With BEEF-vdW, we obtain for orthorhombic Ca4CuNi (Pmn21) (remark: doubtful: it includes the strain energy of another functional's geometry) an energy of mixing from Ca2Ni and Ca2Cu in the Pnma structure of -2.575 meV/atom.
With BEEF-vdW, we obtain for monoclinic Ca8Cu3Ni (Pm) (remark: doubtful: it includes the strain energy of another functional's geometry) an energy of mixing from Ca2Ni and Ca2Cu in the Pnma structure of -0.665 meV/atom.